Simulation summary

With GGA-PBEsol, we obtain for an isolated Ru adatom on Ag(111) under 3% biaxial tensile strain (remark: the same calculation in r2SCAN+rVV10 missed its lab check on metal adatoms) an atomic adsorption energy with respect to the isolated atom (negative means binding) of -3.061 eV.
With r2SCAN+rVV10, we obtain for an individual Al atom on the (10-10) surface of Ru (remark: this method missed its lab check on metal adatoms; the slab's magnetism may be an artefact) an atomic adsorption energy with respect to the isolated atom (negative means binding) of -5.032 eV.
With GGA-PBEsol, we obtain for a single Cu adatom on Pt(111) under 3% of biaxial compression (remark: the same calculation in r2SCAN+rVV10 missed its lab check on metal adatoms) an atomic adsorption energy with respect to the isolated atom (negative means binding) of -3.477 eV.
With RPBE, we obtain for an isolated Au atom on TiN(111) capped with a complete layer of F on the lattice sites of the next N layer (remark: the same calculation in r2SCAN+rVV10 missed its lab check on metal adatoms; the adatom is metastable, as it's lower once it enters or rearranges the surface; an idealized termination) an atomic adsorption energy with respect to the isolated atom (negative means binding) of -0.071 eV.
With r2SCAN+rVV10, we obtain for one adsorbed Ir atom on a (111)-oriented Al substrate compressed by 1.5% along both in-plane directions (remark: this method missed its lab check on metal adatoms) an atomic adsorption energy with respect to the isolated atom (negative means binding) of -6.638 eV.
With r2SCAN+rVV10, we obtain for a single Ir adatom on Au(111) under 3% of biaxial tension (remark: this method missed its lab check on metal adatoms; the adatom is metastable, as it's lower once it enters or rearranges the surface; functionals disagree on its spin) an atomic adsorption energy with respect to the isolated atom (negative means binding) of -4.009 eV.
Calculations on the W adatom on pseudomorphic 2 ML Zn/Cu(100) with RPBE (remark: the same calculation in r2SCAN+rVV10 missed its lab check on metal adatoms; the adatom is metastable, as it's lower once it enters or rearranges the surface; the adatom is partly embedded, or the surface buckles under it; functionals disagree on its spin; the added element's arrangement is assumed) yield an atomic adsorption energy with respect to the isolated atom (negative means binding) of -3.575 eV.
Calculations on an isolated Ag adatom on single-layer WS2 with rev-vdW-DF2 (remark: the same calculation in r2SCAN+rVV10 missed its lab check on metal adatoms) yield an atomic adsorption energy with respect to the isolated atom (negative means binding) of -0.578 eV.
With r2SCAN+rVV10, we obtain for an individual B atom on the (100) surface of Ta (remark: not checked against measurements) an atomic adsorption energy with respect to the isolated atom (negative means binding) of -7.598 eV.
Calculations on an isolated Al adatom on single-layer MoSe2 with HSE06+D3(BJ)//r2SCAN+rVV10 (remark: the same calculation in r2SCAN+rVV10 missed its lab check on metal adatoms) yield an atomic adsorption energy with respect to the isolated atom (negative means binding) of -1.660 eV.